Within DFT (r2SCAN), InZnNb6 (Cmmm) is found to have a N_4d(E_F) of Nb in states/(eV·Nb atom) of 0.68, a N_3d(E_F) of Zn in states/(eV·Zn atom) of 0.018, a N_5s(E_F) of In in states/(eV·In atom) of 0.033 and a N_5p(E_F) of In in states/(eV·In atom) of 0.28.

CrBi2Se4 (C2/m) was studied in r²SCAN+rVV10, where its N_6s(E_F) of Bi in states/(eV·Bi atom) equals 0.007, its N_6p(E_F) of Bi in states/(eV·Bi atom) equals 0.11, its N_3d(E_F) of Cr in states/(eV·Cr atom) equals 0.43 and its N_4p(E_F) of Se in states/(eV·Se atom) equals 0.075.

Within DFT (r2SCAN), Zn8Au3Y3 (C2/m) is found to have a N_4d(E_F) of Y in states/(eV·Y atom) of 1.06, a N_5d(E_F) of Au in states/(eV·Au atom) of 0.069 and a N_3d(E_F) of Zn in states/(eV·Zn atom) of 0.009.

Rh2Ni3Ti4 (C2/m) was studied in DFT (r2SCAN), where its N_3d(E_F) of Ti in states/(eV·Ti atom) equals 1.04, its N_3d(E_F) of Ni in states/(eV·Ni atom) equals 0.44 and its N_4d(E_F) of Rh in states/(eV·Rh atom) equals 0.37.

Within r²SCAN+rVV10, AlCuAg2Te4 (I-4) is found to have a N_4d(E_F) of Ag in states/(eV·Ag atom) of 0.31, a N_3d(E_F) of Cu in states/(eV·Cu atom) of 0.63, a N_3p(E_F) of Al in states/(eV·Al atom) of 0.075, a N_5s(E_F) of Te in states/(eV·Te atom) of 0.010 and a N_5p(E_F) of Te in states/(eV·Te atom) of 1.13.

Within DFT (r2SCAN), Cu2Zr2GeSiP2 (P-4m2) is found to have a N_4d(E_F) of Zr in states/(eV·Zr atom) of 0.25, a N_3d(E_F) of Cu in states/(eV·Cu atom) of 0.033, a N_4s(E_F) of Ge in states/(eV·Ge atom) of 0.014, a N_4p(E_F) of Ge in states/(eV·Ge atom) of 0.088, a N_3p(E_F) of Si in states/(eV·Si atom) of 0.099 and a N_3p(E_F) of P in states/(eV·P atom) of 0.078.

Au3Pd4Nb2 (C2/m) was studied in DFT (r2SCAN), where its N_4d(E_F) of Nb in states/(eV·Nb atom) equals 0.82, its N_4d(E_F) of Pd in states/(eV·Pd atom) equals 0.16 and its N_5d(E_F) of Au in states/(eV·Au atom) equals 0.093.

CoAuTe2 (R-3m) was studied in DFT (r2SCAN), where its N_3d(E_F) of Co in states/(eV·Co atom) equals 0.42, its N_5d(E_F) of Au in states/(eV·Au atom) equals 0.026, its N_5s(E_F) of Te in states/(eV·Te atom) equals 0.031 and its N_5p(E_F) of Te in states/(eV·Te atom) equals 0.22.

Within DFT (r2SCAN), Rh4Sr3As4 (I-43m) is found to have a N_4d(E_F) of Sr in states/(eV·Sr atom) of 0.41, a N_4d(E_F) of Rh in states/(eV·Rh atom) of 1.23, a N_4s(E_F) of As in states/(eV·As atom) of 0.036 and a N_4p(E_F) of As in states/(eV·As atom) of 0.63.

CoAl5 (Pmma) was studied in DFT (r2SCAN), where its N_3d(E_F) of Co in states/(eV·Co atom) equals 0.37 and its N_3p(E_F) of Al in states/(eV·Al atom) equals 0.19.

WRh6Sn (P4/mmm) was studied in DFT (r2SCAN), where its N_5d(E_F) of W in states/(eV·W atom) equals 0.45, its N_4d(E_F) of Rh in states/(eV·Rh atom) equals 0.54, its N_5s(E_F) of Sn in states/(eV·Sn atom) equals 0.034 and its N_5p(E_F) of Sn in states/(eV·Sn atom) equals 0.15.

AuCu2Pd2 (C2/m) was studied in DFT (r2SCAN), where its N_4d(E_F) of Pd in states/(eV·Pd atom) equals 0.32, its N_3d(E_F) of Cu in states/(eV·Cu atom) equals 0.098 and its N_5d(E_F) of Au in states/(eV·Au atom) equals 0.096.

Zr3CaN4 (P6_3/mmc) was studied in DFT (r2SCAN), where its N_3d(E_F) of Ca in states/(eV·Ca atom) equals 0.14, its N_4d(E_F) of Zr in states/(eV·Zr atom) equals 0.39 and its N_2p(E_F) of N in states/(eV·N atom) equals 0.073.

Within DFT (r2SCAN), La2MgFeC (P4/mmm) is found to have a N_5d(E_F) of La in states/(eV·La atom) of 1.04, a N_4f(E_F) of La in states/(eV·La atom) of 0.095, a N_3d(E_F) of Fe in states/(eV·Fe atom) of 0.74 and a N_2p(E_F) of C in states/(eV·C atom) of 0.16.

AlPd2Ce (Pnma) was studied in DFT (r2SCAN), where its N_5d(E_F) of Ce in states/(eV·Ce atom) equals 0.53, its N_4f(E_F) of Ce in states/(eV·Ce atom) equals 1.06, its N_4d(E_F) of Pd in states/(eV·Pd atom) equals 0.14 and its N_3p(E_F) of Al in states/(eV·Al atom) equals 0.53.

Within DFT (r2SCAN), InAgPdMg (F-43m) is found to have a N_4d(E_F) of Pd in states/(eV·Pd atom) of 0.19, a N_4d(E_F) of Ag in states/(eV·Ag atom) of 0.044, a N_5s(E_F) of In in states/(eV·In atom) of 0.081 and a N_5p(E_F) of In in states/(eV·In atom) of 0.54.

Cr4MoW (F-43m) was studied in DFT (r2SCAN), where its N_5d(E_F) of W in states/(eV·W atom) equals 1.43, its N_4d(E_F) of Mo in states/(eV·Mo atom) equals 1.61 and its N_3d(E_F) of Cr in states/(eV·Cr atom) equals 1.15.

Within DFT (r2SCAN), CaCu5-type Pt5Sr is found to have a N_4d(E_F) of Sr in states/(eV·Sr atom) of 0.091 and a N_5d(E_F) of Pt in states/(eV·Pt atom) of 0.51.

Within DFT (r2SCAN), ZnPtSr2 (P2_1/m) is found to have a N_4d(E_F) of Sr in states/(eV·Sr atom) of 0.62, a N_5d(E_F) of Pt in states/(eV·Pt atom) of 0.17 and a N_3d(E_F) of Zn in states/(eV·Zn atom) of 0.007.

Within r²SCAN+U, Pu3LiK4O8 (C2/m) is found to have a N_6d(E_F) of Pu in states/(eV·Pu atom) of 0.033, a N_5f(E_F) of Pu in states/(eV·Pu atom) of 1.03 and a N_2p(E_F) of O in states/(eV·O atom) of 0.016.

InAgSc2 (P4/mmm) was studied in DFT (r2SCAN), where its N_3d(E_F) of Sc in states/(eV·Sc atom) equals 1.08, its N_4d(E_F) of Ag in states/(eV·Ag atom) equals 0.079, its N_5s(E_F) of In in states/(eV·In atom) equals 0.021 and its N_5p(E_F) of In in states/(eV·In atom) equals 0.26.

NbYSi (I4/mmm) was studied in DFT (r2SCAN), where its N_4d(E_F) of Y in states/(eV·Y atom) equals 0.55, its N_4d(E_F) of Nb in states/(eV·Nb atom) equals 0.84 and its N_3p(E_F) of Si in states/(eV·Si atom) equals 0.31.

Within DFT (r2SCAN), Ga3Mn4Hf2C3 (C2/c) is found to have a N_5d(E_F) of Hf in states/(eV·Hf atom) of 0.47, a N_3d(E_F) of Mn in states/(eV·Mn atom) of 0.61, a N_4s(E_F) of Ga in states/(eV·Ga atom) of 0.021, a N_4p(E_F) of Ga in states/(eV·Ga atom) of 0.15 and a N_2p(E_F) of C in states/(eV·C atom) of 0.10.

Within r²SCAN+rVV10, Zr2SbSe6 (C2/m) is found to have a N_4d(E_F) of Zr in states/(eV·Zr atom) of 0.24, a N_5s(E_F) of Sb in states/(eV·Sb atom) of 0.38, a N_5p(E_F) of Sb in states/(eV·Sb atom) of 0.019 and a N_4p(E_F) of Se in states/(eV·Se atom) of 0.22.

Ir5Fe (Cmmm) was studied in DFT (r2SCAN), where its N_3d(E_F) of Fe in states/(eV·Fe atom) equals 0.51 and its N_5d(E_F) of Ir in states/(eV·Ir atom) equals 0.75.

Fe2VTi (Fm-3m) was studied in DFT (r2SCAN), where its N_3d(E_F) of Ti in states/(eV·Ti atom) equals 0.41, its N_3d(E_F) of V in states/(eV·V atom) equals 0.53 and its N_3d(E_F) of Fe in states/(eV·Fe atom) equals 0.60.

Sc4Ir2Pt (R-3m) was studied in DFT (r2SCAN), where its N_3d(E_F) of Sc in states/(eV·Sc atom) equals 0.49, its N_5d(E_F) of Ir in states/(eV·Ir atom) equals 0.13 and its N_5d(E_F) of Pt in states/(eV·Pt atom) equals 0.052.

Within DFT (r2SCAN), Al3CuCa3Ge2 (P-62m) is found to have a N_3d(E_F) of Ca in states/(eV·Ca atom) of 0.12, a N_3d(E_F) of Cu in states/(eV·Cu atom) of 0.086, a N_3p(E_F) of Al in states/(eV·Al atom) of 0.16, a N_4s(E_F) of Ge in states/(eV·Ge atom) of 0.035 and a N_4p(E_F) of Ge in states/(eV·Ge atom) of 0.18.

OsZnYb2O6 (C2/m) was studied in DFT (r2SCAN), where its N_5d(E_F) of Yb in states/(eV·Yb atom) equals 0.040, its N_4f(E_F) of Yb in states/(eV·Yb atom) equals 4.46, its N_3d(E_F) of Zn in states/(eV·Zn atom) equals 0.004, its N_5d(E_F) of Os in states/(eV·Os atom) equals 0.35 and its N_2p(E_F) of O in states/(eV·O atom) equals 0.050.

Os2ScK3O9 (P-3m1) was studied in DFT (r2SCAN), where its N_3d(E_F) of Sc in states/(eV·Sc atom) equals 0.053, its N_5d(E_F) of Os in states/(eV·Os atom) equals 0.95 and its N_2p(E_F) of O in states/(eV·O atom) equals 0.21.

Y16Mg3Rh4Al (R3m) was studied in DFT (r2SCAN), where its N_4d(E_F) of Y in states/(eV·Y atom) equals 0.83, its N_4d(E_F) of Rh in states/(eV·Rh atom) equals 0.16 and its N_3p(E_F) of Al in states/(eV·Al atom) equals 0.34.

Within DFT (r2SCAN), SnAl3Pt2Ca2 (Cm) is found to have a N_3d(E_F) of Ca in states/(eV·Ca atom) of 0.33, a N_5d(E_F) of Pt in states/(eV·Pt atom) of 0.15, a N_3p(E_F) of Al in states/(eV·Al atom) of 0.35, a N_5s(E_F) of Sn in states/(eV·Sn atom) of 0.038 and a N_5p(E_F) of Sn in states/(eV·Sn atom) of 0.33.